DFT results

With r2SCAN, we obtain for Cr$_{3}$Rh$_{7}$ (C2/m) an elongation of the equilibrium shape of 1.01, a flatness of the equilibrium shape of 1.013, a mean surface energy of the equilibrium shape of 2.30 J/m², a formation energy of a 5 nm particle of 0.108 eV per atom and a sphericity of the equilibrium shape of 0.93.

Calculations on O$_{6}$SnSr$_{4}$ (R-3c) with r2SCAN yield an elongation of the equilibrium shape of 1.46, a flatness of the equilibrium shape of 1, a share of the equilibrium shape on its main form of face of 45 %, a mean surface energy of the equilibrium shape of 1.00 J/m², a formation energy of a 5 nm particle of -2.620 eV per atom and a sphericity of the equilibrium shape of 0.93.

Calculations on BiO$_{12}$Y$_{6}$ (R-3) with r2SCAN yield an elongation of the equilibrium shape of 1, a flatness of the equilibrium shape of 1.03, a share of the equilibrium shape on its main form of face of 63 %, a mean surface energy of the equilibrium shape of 0.933 J/m², a formation energy of a 5 nm particle of -3.135 eV per atom and a sphericity of the equilibrium shape of 0.88.

Calculations on Y2In (P63/mmc) with r2SCAN yield an elongation of the equilibrium shape of 1.12, a flatness of the equilibrium shape of 1, a share of the equilibrium shape on its main form of face of 53 %, a mean surface energy of the equilibrium shape of 1.03 J/m², a formation energy of a 5 nm particle of -0.262 eV per atom and a sphericity of the equilibrium shape of 0.94.

With r2SCAN, we obtain for NiTe$_{2}$Tm$_{6}$ (P-62m) an elongation of the equilibrium shape of 1.48, a flatness of the equilibrium shape of 1, a share of the equilibrium shape on its main form of face of 60 %, a mean surface energy of the equilibrium shape of 0.87 J/m², a formation energy of a 5 nm particle of -0.600 eV per atom and a sphericity of the equilibrium shape of 0.92.

With r2SCAN, we obtain for MgNbPt$_{2}$ (P4/mmm) an elongation of the equilibrium shape of 1, a flatness of the equilibrium shape of 1.15, a mean surface energy of the equilibrium shape of 1.90 J/m², a formation energy of a 5 nm particle of -0.570 eV per atom and a sphericity of the equilibrium shape of 0.94.

Calculations on distrontium rhodate (I4/mmm) with r2SCAN yield an elongation of the equilibrium shape of 1, a flatness of the equilibrium shape of 1.22, a share of the equilibrium shape on its main form of face of 39 %, a mean surface energy of the equilibrium shape of 0.95 J/m², a formation energy of a 5 nm particle of -2.094 eV per atom and a share of the equilibrium shape on {001} of 39.3 %.

Calculations on Nd$_{2}$Te (I4/mmm) with r²SCAN+rVV10 yield an elongation of the equilibrium shape of 1.17, a flatness of the equilibrium shape of 1, a share of the equilibrium shape on its main form of face of 32 %, a mean surface energy of the equilibrium shape of 1.01 J/m², a formation energy of a 5 nm particle of -0.922 eV per atom and a sphericity of the equilibrium shape of 0.96.

With r²SCAN+rVV10, we obtain for Bi$_{4}$In$_{4}$K$_{3}$ (Immm) an elongation of the equilibrium shape of 1.04, a flatness of the equilibrium shape of 1.09, a share of the equilibrium shape on its main form of face of 42 %, a mean surface energy of the equilibrium shape of 0.368 J/m², a formation energy of a 5 nm particle of -0.211 eV per atom and a sphericity of the equilibrium shape of 0.95.

With r2SCAN, we obtain for B19 IrW an elongation of the equilibrium shape of 1.03, a flatness of the equilibrium shape of 1.06, a share of the equilibrium shape on its main form of face of 22 %, a mean surface energy of the equilibrium shape of 3.06 J/m², a formation energy of a 5 nm particle of 0.061 eV per atom and a sphericity of the equilibrium shape of 0.94.

With r²SCAN+rVV10, we obtain for Co$_{2}$In$_{9}$K (P6/mmm) an elongation of the equilibrium shape of 1, a flatness of the equilibrium shape of 1.1, a share of the equilibrium shape on its main form of face of 44 %, a mean surface energy of the equilibrium shape of 0.88 J/m², a formation energy of a 5 nm particle of 0.044 eV per atom and a sphericity of the equilibrium shape of 0.97.

Calculations on In$_{4}$MgRh (I4/mcm) with r²SCAN+rVV10 yield an elongation of the equilibrium shape of 1.04, a flatness of the equilibrium shape of 1, a share of the equilibrium shape on its main form of face of 21 %, a mean surface energy of the equilibrium shape of 0.94 J/m², a formation energy of a 5 nm particle of -0.143 eV per atom and a sphericity of the equilibrium shape of 0.98.